Computed values

| compound | system | method | remark | work function [eV] |
|---|---|---|---|---|
| Hf3SnSe6Te2 | sheet | r²SCAN+rVV10 | doubtful | 5.58 |